First-principles data

Formula & Space group & System & Method & Remark & Result \\
\hline
Li2AgSn & F-43m & (110) surface, 4.7 Å film & DFT (PBE) & - & N(E) within ~0.2 eV of E$_F$ 0.415 states/eV per atom \\
NbPS & Immm, no. 71 & (001)-oriented surface, 12.0 Å slab & r2SCAN meta-GGA & - & N(E) within ~0.2 eV of E$_F$ 0.287 states/eV per atom \\
MoNb$_2$Si$_6$ & C222, no. 21 & (001)-oriented surface, 6.5 Å slab & DFT (PBEsol) & - & N(E) within ~0.2 eV of E$_F$ 0.943 states/eV per atom \\
SSbScTe$_2$ & R3m, no. 160 & - & PBE+D3(BJ) & doubtful & N(E) within ~0.2 eV of E$_F$ 0.019 states/eV per atom \\
B27 titanium monosilicide & - & - & DFT (PBEsol) & - & N(E) within ~0.2 eV of E$_F$ 0.299 states/eV per atom \\
Se$_4$SnZr & P2/m, no. 10 & 2D form, 2 ML & optB88-vdW & - & N(E) within ~0.2 eV of E$_F$ 0.234 states/eV per atom \\
perovskite lanthanum titanium trioxide & Pnma, no. 62 & (001)-oriented surface, 11.0 Å slab & DFT (PBE) & - & N(E) within ~0.2 eV of E$_F$ 0.390 states/eV per atom \\
CdTi & P4/nmm, no. 129 & - & WC & - & N(E) within ~0.2 eV of E$_F$ 0.610 states/eV per atom; average Fermi velocity 3.577 10⁵ m/s \\
MnFe5 & P2/m & - & r2SCAN meta-GGA & - & N(E) within ~0.2 eV of E$_F$ 0.553 states/eV per atom; spin polarisation near the Fermi level 23.31 %; max. atomic spin moment m$_s$ 2.615 μB \\
ordered W$_{0.6}$Mo$_{0.4}$ & Fmmm, no. 69 & (010)-oriented surface, 4.4 Å slab & DFT-LDA & - & N(E) within ~0.2 eV of E$_F$ 1.036 states/eV per atom \\
CoCu & P-6m2 & (11-20) surface, 8.6 Å film & DFT-LDA & - & N(E) within ~0.2 eV of E$_F$ 1.111 states/eV per atom; spin polarisation near the Fermi level -66.89 %; max. atomic spin moment m$_s$ 1.714 μB \\
CN$_2$Ta$_3$ & Ama2, no. 40 & (010)-oriented surface, 9.0 Å slab & DFT (PBE) & - & N(E) within ~0.2 eV of E$_F$ 0.477 states/eV per atom \\
In2Te3 & R-3m & sheet, 2 layers & r2SCAN+rVV10 & - & N(E) within ~0.2 eV of E$_F$ 0.275 states/eV per atom \\
Se$_6$SnTa$_2$ & C2/m, no. 12 & - & PBE+D3(BJ) & - & N(E) within ~0.2 eV of E$_F$ 0.335 states/eV per atom \\
CrP$_2$V & Imm2, no. 44 & - & WC & - & N(E) within ~0.2 eV of E$_F$ 0.616 states/eV per atom; average Fermi velocity 2.847 10⁵ m/s \\
Ge$_4$Si$_2$Ta$_3$ & C2, no. 5 & (001)-oriented surface, 20.0 Å slab & DFT (PBEsol) & - & N(E) within ~0.2 eV of E$_F$ 0.547 states/eV per atom \\